Relaxed structures from a DFT study of C2H4 adsorbed on bare wurtzite ZnO(10-10)

They can include metastable forms and reference structures, such as a clean host or a free molecule. Learned potentials proposed many of the starting structures, and made any amorphous part.

A slab (C2H4O64Zn64), relaxed in r2SCAN+rVV10 with the first 64 atoms held:
134
Lattice="12.9027 0 0 0 10.3924 0 0 0 30" pbc="T T F"
O 1.611 1.972 5
O 4.837 1.972 5
O 8.062 1.972 5
O 11.288 1.972 5
O 1.611 7.168 5
O 4.837 7.168 5
O 8.062 7.168 5
O 11.288 7.168 5
Zn 1.607 0.163 5.344
Zn 4.833 0.163 5.344
Zn 8.059 0.163 5.344
Zn 11.284 0.163 5.344
Zn 1.607 5.359 5.344
Zn 4.833 5.359 5.344
Zn 8.059 5.359 5.344
Zn 11.284 5.359 5.344
Zn 3.224 2.578 5.815
Zn 6.45 2.578 5.815
Zn 9.675 2.578 5.815
Zn 12.901 2.578 5.815
Zn 3.224 7.774 5.815
Zn 6.45 7.774 5.815
Zn 9.675 7.774 5.815
Zn 12.901 7.774 5.815
O 3.22 4.541 5.964
O 6.446 4.541 5.964
O 9.671 4.541 5.964
O 12.897 4.541 5.964
O 3.22 9.737 5.964
O 6.446 9.737 5.964
O 9.671 9.737 5.964
O 12.897 9.737 5.964
O 0.003 1.941 7.765
O 3.228 1.941 7.765
O 6.454 1.941 7.765
O 9.68 1.941 7.765
O 0.003 7.137 7.765
O 3.228 7.137 7.765
O 6.454 7.137 7.765
O 9.68 7.137 7.765
Zn -0.001 5.179 7.878
Zn 3.225 5.179 7.878
Zn 6.45 5.179 7.878
Zn 9.676 5.179 7.878
Zn -0.001 10.376 7.878
Zn 3.225 10.376 7.878
Zn 6.45 10.376 7.878
Zn 9.676 10.376 7.878
Zn 1.616 2.556 8.675
Zn 4.841 2.556 8.675
Zn 8.067 2.556 8.675
Zn 11.293 2.556 8.675
Zn 1.616 7.752 8.675
Zn 4.841 7.752 8.675
Zn 8.067 7.752 8.675
Zn 11.293 7.752 8.675
O 1.612 4.53 8.758
O 4.838 4.53 8.758
O 8.064 4.53 8.758
O 11.289 4.53 8.758
O 1.612 9.726 8.758
O 4.838 9.726 8.758
O 8.064 9.726 8.758
O 11.289 9.726 8.758
O 1.618 1.931 10.558
O 4.84 1.934 10.562
O 8.062 1.931 10.558
O 11.291 1.932 10.557
Zn 1.611 5.162 10.639
Zn 4.839 5.153 10.645
Zn 8.067 5.162 10.639
Zn 11.291 5.154 10.636
O 1.6 7.135 10.565
O 4.84 7.127 10.559
O 8.08 7.135 10.565
O 11.291 7.122 10.55
Zn 1.616 10.347 10.64
Zn 8.062 10.347 10.64
Zn 11.29 10.349 10.639
Zn 4.839 10.35 10.643
Zn 0.003 2.567 11.439
Zn 3.226 2.584 11.439
Zn 6.454 2.584 11.439
Zn 9.677 2.567 11.439
Zn 3.222 7.776 11.431
Zn 6.458 7.776 11.431
O 0 4.528 11.547
O 9.679 4.528 11.547
Zn 9.704 7.785 11.463
Zn 12.878 7.785 11.463
O 0.003 9.743 11.545
O 9.675 9.743 11.546
O 3.223 4.542 11.556
O 6.456 4.542 11.557
O 3.228 9.734 11.556
O 6.451 9.734 11.556
O 3.228 7.141 13.348
O 6.452 7.141 13.348
O 3.221 1.95 13.356
O 6.458 1.95 13.356
O 9.681 1.932 13.354
O 12.901 1.932 13.355
O 9.699 7.147 13.353
O 12.883 7.147 13.352
Zn 3.221 5.178 13.506
Zn 6.459 5.178 13.506
Zn 9.682 5.185 13.467
Zn 12.899 5.185 13.469
Zn 9.7 10.345 13.497
Zn 12.88 10.345 13.497
Zn 3.218 10.376 13.504
Zn 6.461 10.376 13.504
Zn 1.603 7.96 13.935
Zn 8.077 7.96 13.935
Zn 1.603 2.769 13.964
Zn 4.84 2.764 13.963
Zn 8.076 2.769 13.964
Zn 11.291 2.765 13.957
Zn 4.84 7.971 13.953
O 1.599 4.578 14.328
O 4.84 4.573 14.319
O 8.081 4.578 14.328
O 11.291 4.574 14.327
Zn 11.292 7.844 14.261
O 11.29 9.725 14.315
O 1.607 9.763 14.323
O 4.84 9.777 14.317
O 8.072 9.762 14.324
H 10.094 6.163 16.172
H 12.537 6.214 16.19
C 10.624 7.084 16.395
C 11.966 7.112 16.405
H 10.043 7.964 16.655
H 12.508 8.015 16.672

A slab (C2H4O64Zn64), relaxed in r2SCAN+rVV10 with the first 64 atoms held:
134
Lattice="12.9027 0 0 0 10.3924 0 0 0 30" pbc="T T F"
O 1.611 1.972 5
O 4.837 1.972 5
O 8.062 1.972 5
O 11.288 1.972 5
O 1.611 7.168 5
O 4.837 7.168 5
O 8.062 7.168 5
O 11.288 7.168 5
Zn 1.607 0.163 5.344
Zn 4.833 0.163 5.344
Zn 8.059 0.163 5.344
Zn 11.284 0.163 5.344
Zn 1.607 5.359 5.344
Zn 4.833 5.359 5.344
Zn 8.059 5.359 5.344
Zn 11.284 5.359 5.344
Zn 3.224 2.578 5.815
Zn 6.45 2.578 5.815
Zn 9.675 2.578 5.815
Zn 12.901 2.578 5.815
Zn 3.224 7.774 5.815
Zn 6.45 7.774 5.815
Zn 9.675 7.774 5.815
Zn 12.901 7.774 5.815
O 3.22 4.541 5.964
O 6.446 4.541 5.964
O 9.671 4.541 5.964
O 12.897 4.541 5.964
O 3.22 9.737 5.964
O 6.446 9.737 5.964
O 9.671 9.737 5.964
O 12.897 9.737 5.964
O 0.003 1.941 7.765
O 3.228 1.941 7.765
O 6.454 1.941 7.765
O 9.68 1.941 7.765
O 0.003 7.137 7.765
O 3.228 7.137 7.765
O 6.454 7.137 7.765
O 9.68 7.137 7.765
Zn -0.001 5.179 7.878
Zn 3.225 5.179 7.878
Zn 6.45 5.179 7.878
Zn 9.676 5.179 7.878
Zn -0.001 10.376 7.878
Zn 3.225 10.376 7.878
Zn 6.45 10.376 7.878
Zn 9.676 10.376 7.878
Zn 1.616 2.556 8.675
Zn 4.841 2.556 8.675
Zn 8.067 2.556 8.675
Zn 11.293 2.556 8.675
Zn 1.616 7.752 8.675
Zn 4.841 7.752 8.675
Zn 8.067 7.752 8.675
Zn 11.293 7.752 8.675
O 1.612 4.53 8.758
O 4.838 4.53 8.758
O 8.064 4.53 8.758
O 11.289 4.53 8.758
O 1.612 9.726 8.758
O 4.838 9.726 8.758
O 8.064 9.726 8.758
O 11.289 9.726 8.758
O 1.614 1.926 10.55
O 4.824 1.939 10.565
O 8.065 1.931 10.558
O 11.305 1.938 10.564
Zn 1.613 5.153 10.639
Zn 4.841 5.151 10.64
Zn 8.064 5.154 10.643
Zn 11.287 5.152 10.64
O 1.614 7.128 10.557
O 4.843 7.127 10.558
O 8.065 7.13 10.562
O 11.287 7.127 10.558
Zn 8.064 10.349 10.644
Zn 1.613 10.35 10.636
Zn 4.836 10.358 10.639
Zn 11.292 10.358 10.639
Zn 6.446 2.58 11.431
Zn 9.683 2.58 11.43
Zn 0 7.764 11.439
Zn 3.228 7.764 11.439
Zn 6.451 7.78 11.439
Zn 9.679 7.78 11.439
Zn 0.026 2.589 11.461
Zn 3.201 2.588 11.465
O 3.228 4.546 11.546
O 12.9 4.547 11.545
O 0.001 9.724 11.547
O 3.225 9.725 11.547
O 6.453 4.538 11.556
O 9.676 4.538 11.556
O 6.448 9.739 11.556
O 9.681 9.739 11.557
O 6.452 1.945 13.348
O 9.676 1.945 13.347
O 0.02 1.951 13.35
O 3.203 1.952 13.356
O 0.003 7.129 13.354
O 3.223 7.128 13.354
O 6.447 7.146 13.356
O 9.684 7.146 13.356
Zn 0.023 5.149 13.496
Zn 3.203 5.149 13.497
Zn 6.443 5.18 13.504
Zn 9.686 5.18 13.504
Zn 0.005 10.382 13.468
Zn 3.221 10.382 13.468
Zn 6.446 10.374 13.506
Zn 9.683 10.374 13.506
Zn 4.827 2.764 13.937
Zn 11.301 2.764 13.933
Zn 8.064 2.775 13.953
Zn 1.613 7.962 13.957
Zn 4.829 7.965 13.964
Zn 8.065 7.961 13.963
Zn 11.301 7.966 13.964
Zn 1.611 2.65 14.261
O 1.613 4.531 14.315
O 4.833 4.567 14.323
O 8.065 4.581 14.317
O 11.297 4.566 14.323
O 1.613 9.77 14.327
O 4.824 9.774 14.327
O 8.065 9.769 14.319
O 11.306 9.776 14.328
H 2.763 0.948 16.183
H 0.322 1.043 16.179
C 0.907 1.931 16.399
C 2.248 1.878 16.403
H 2.843 2.747 16.669
H 0.379 2.843 16.66

A slab (C2H4O64Zn64), relaxed in r2SCAN+rVV10 with the first 64 atoms held:
134
Lattice="12.9027 0 0 0 10.3924 0 0 0 30" pbc="T T F"
O 1.611 1.972 5
O 4.837 1.972 5
O 8.062 1.972 5
O 11.288 1.972 5
O 1.611 7.168 5
O 4.837 7.168 5
O 8.062 7.168 5
O 11.288 7.168 5
Zn 1.607 0.163 5.344
Zn 4.833 0.163 5.344
Zn 8.059 0.163 5.344
Zn 11.284 0.163 5.344
Zn 1.607 5.359 5.344
Zn 4.833 5.359 5.344
Zn 8.059 5.359 5.344
Zn 11.284 5.359 5.344
Zn 3.224 2.578 5.815
Zn 6.45 2.578 5.815
Zn 9.675 2.578 5.815
Zn 12.901 2.578 5.815
Zn 3.224 7.774 5.815
Zn 6.45 7.774 5.815
Zn 9.675 7.774 5.815
Zn 12.901 7.774 5.815
O 3.22 4.541 5.964
O 6.446 4.541 5.964
O 9.671 4.541 5.964
O 12.897 4.541 5.964
O 3.22 9.737 5.964
O 6.446 9.737 5.964
O 9.671 9.737 5.964
O 12.897 9.737 5.964
O 0.003 1.941 7.765
O 3.228 1.941 7.765
O 6.454 1.941 7.765
O 9.68 1.941 7.765
O 0.003 7.137 7.765
O 3.228 7.137 7.765
O 6.454 7.137 7.765
O 9.68 7.137 7.765
Zn -0.001 5.179 7.878
Zn 3.225 5.179 7.878
Zn 6.45 5.179 7.878
Zn 9.676 5.179 7.878
Zn -0.001 10.376 7.878
Zn 3.225 10.376 7.878
Zn 6.45 10.376 7.878
Zn 9.676 10.376 7.878
Zn 1.616 2.556 8.675
Zn 4.841 2.556 8.675
Zn 8.067 2.556 8.675
Zn 11.293 2.556 8.675
Zn 1.616 7.752 8.675
Zn 4.841 7.752 8.675
Zn 8.067 7.752 8.675
Zn 11.293 7.752 8.675
O 1.612 4.53 8.758
O 4.838 4.53 8.758
O 8.064 4.53 8.758
O 11.289 4.53 8.758
O 1.612 9.726 8.758
O 4.838 9.726 8.758
O 8.064 9.726 8.758
O 11.289 9.726 8.758
O 1.614 1.926 10.55
O 4.826 1.938 10.564
O 8.066 1.931 10.558
O 11.307 1.938 10.565
Zn 1.613 5.153 10.639
Zn 4.843 5.152 10.64
Zn 8.065 5.154 10.643
Zn 11.288 5.151 10.64
O 1.614 7.128 10.557
O 4.844 7.127 10.558
O 8.066 7.13 10.562
O 11.288 7.127 10.558
Zn 8.065 10.349 10.644
Zn 1.614 10.35 10.636
Zn 4.837 10.358 10.639
Zn 11.293 10.358 10.639
Zn 6.448 2.58 11.43
Zn 9.685 2.58 11.431
Zn 0 7.764 11.439
Zn 3.229 7.763 11.439
Zn 6.452 7.78 11.439
Zn 9.68 7.78 11.439
Zn 0.028 2.588 11.464
Zn 3.202 2.589 11.462
O 3.229 4.547 11.545
O 12.901 4.546 11.546
O 0.002 9.725 11.547
O 3.226 9.724 11.547
O 6.454 4.538 11.556
O 9.676 4.538 11.556
O 6.448 9.738 11.557
O 9.682 9.738 11.557
O 6.455 1.945 13.347
O 9.679 1.945 13.348
O 0.024 1.951 13.355
O 3.207 1.951 13.35
O 0.005 7.128 13.354
O 3.225 7.128 13.355
O 6.447 7.146 13.356
O 9.684 7.146 13.356
Zn 0.024 5.149 13.497
Zn 3.205 5.149 13.497
Zn 6.444 5.18 13.504
Zn 9.687 5.179 13.503
Zn 0.006 10.381 13.468
Zn 3.222 10.382 13.467
Zn 6.447 10.374 13.506
Zn 9.685 10.374 13.506
Zn 4.83 2.763 13.933
Zn 11.304 2.764 13.936
Zn 8.067 2.775 13.953
Zn 1.615 7.961 13.957
Zn 4.83 7.966 13.964
Zn 8.066 7.961 13.963
Zn 11.302 7.965 13.964
Zn 1.616 2.649 14.261
O 1.614 4.53 14.315
O 4.833 4.566 14.323
O 8.065 4.581 14.317
O 11.297 4.567 14.323
O 1.615 9.77 14.327
O 4.825 9.776 14.328
O 8.066 9.769 14.319
O 11.307 9.774 14.327
H 0.449 0.95 16.179
H 2.89 1.033 16.18
C 0.967 1.878 16.401
C 2.309 1.924 16.4
H 0.376 2.749 16.668
H 2.841 2.833 16.664

A slab (C2H4O64Zn64), relaxed in r2SCAN+rVV10 with the first 64 atoms held:
134
Lattice="12.9027 0 0 0 10.3924 0 0 0 30" pbc="T T F"
O 1.611 1.972 5
O 4.837 1.972 5
O 8.062 1.972 5
O 11.288 1.972 5
O 1.611 7.168 5
O 4.837 7.168 5
O 8.062 7.168 5
O 11.288 7.168 5
Zn 1.607 0.163 5.344
Zn 4.833 0.163 5.344
Zn 8.059 0.163 5.344
Zn 11.284 0.163 5.344
Zn 1.607 5.359 5.344
Zn 4.833 5.359 5.344
Zn 8.059 5.359 5.344
Zn 11.284 5.359 5.344
Zn 3.224 2.578 5.815
Zn 6.45 2.578 5.815
Zn 9.675 2.578 5.815
Zn 12.901 2.578 5.815
Zn 3.224 7.774 5.815
Zn 6.45 7.774 5.815
Zn 9.675 7.774 5.815
Zn 12.901 7.774 5.815
O 3.22 4.541 5.964
O 6.446 4.541 5.964
O 9.671 4.541 5.964
O 12.897 4.541 5.964
O 3.22 9.737 5.964
O 6.446 9.737 5.964
O 9.671 9.737 5.964
O 12.897 9.737 5.964
O 0.003 1.941 7.765
O 3.228 1.941 7.765
O 6.454 1.941 7.765
O 9.68 1.941 7.765
O 0.003 7.137 7.765
O 3.228 7.137 7.765
O 6.454 7.137 7.765
O 9.68 7.137 7.765
Zn -0.001 5.179 7.878
Zn 3.225 5.179 7.878
Zn 6.45 5.179 7.878
Zn 9.676 5.179 7.878
Zn -0.001 10.376 7.878
Zn 3.225 10.376 7.878
Zn 6.45 10.376 7.878
Zn 9.676 10.376 7.878
Zn 1.616 2.556 8.675
Zn 4.841 2.556 8.675
Zn 8.067 2.556 8.675
Zn 11.293 2.556 8.675
Zn 1.616 7.752 8.675
Zn 4.841 7.752 8.675
Zn 8.067 7.752 8.675
Zn 11.293 7.752 8.675
O 1.612 4.53 8.758
O 4.838 4.53 8.758
O 8.064 4.53 8.758
O 11.289 4.53 8.758
O 1.612 9.726 8.758
O 4.838 9.726 8.758
O 8.064 9.726 8.758
O 11.289 9.726 8.758
O 1.614 1.928 10.555
O 4.822 1.941 10.569
O 8.064 1.933 10.559
O 11.306 1.941 10.568
Zn 1.613 5.152 10.64
Zn 4.845 5.151 10.638
Zn 8.064 5.155 10.643
Zn 11.284 5.152 10.638
O 1.614 7.129 10.558
O 4.845 7.127 10.556
O 8.065 7.13 10.562
O 11.285 7.128 10.556
Zn 1.613 10.352 10.636
Zn 4.839 10.361 10.638
Zn 8.064 10.35 10.643
Zn 11.289 10.361 10.638
Zn 6.445 2.582 11.432
Zn 9.683 2.583 11.431
Zn 3.231 7.774 11.431
Zn 6.452 7.78 11.44
Zn 9.678 7.78 11.44
Zn 12.899 7.773 11.431
Zn 0.028 2.581 11.476
Zn 3.199 2.58 11.48
O 3.232 4.539 11.535
O 12.897 4.54 11.535
O 3.228 9.733 11.546
O 12.901 9.732 11.546
O 6.454 4.54 11.56
O 9.675 4.541 11.559
O 6.449 9.739 11.557
O 9.68 9.738 11.556
O 6.453 1.947 13.349
O 9.673 1.946 13.348
O 3.241 7.126 13.34
O 12.889 7.127 13.341
O 0.031 1.958 13.378
O 3.191 1.958 13.383
O 6.446 7.146 13.357
O 9.683 7.147 13.357
Zn 0 5.152 13.474
Zn 3.227 5.151 13.474
Zn 6.443 5.18 13.507
Zn 9.685 5.181 13.507
Zn 0.009 10.385 13.473
Zn 3.216 10.387 13.475
Zn 6.448 10.377 13.504
Zn 9.68 10.376 13.504
Zn 4.827 2.755 13.947
Zn 11.298 2.755 13.945
Zn 1.614 7.925 13.933
Zn 8.063 2.779 13.956
Zn 4.832 7.977 13.961
Zn 8.064 7.96 13.964
Zn 11.297 7.977 13.962
Zn 1.608 2.691 14.29
O 1.614 4.573 14.273
O 4.835 4.56 14.329
O 8.065 4.584 14.322
O 11.294 4.561 14.328
O 1.613 9.732 14.296
O 4.825 9.785 14.327
O 8.064 9.769 14.32
O 11.303 9.785 14.327
H 2.449 0.833 16.285
H 0.617 0.927 16.31
C 1.564 1.451 16.38
C 1.629 2.774 16.605
H 2.576 3.292 16.714
H 0.738 3.379 16.735
